First-principles data

When Rb4In4PoTe3 [Cm] is calculated with BEEF-vdW (remark: doubtful: it includes the strain energy of another functional's geometry), the enthalpy of mixing ΔH_mix from the Cmcm end members RbInPo and RbInTe is 1.131 meV/atom.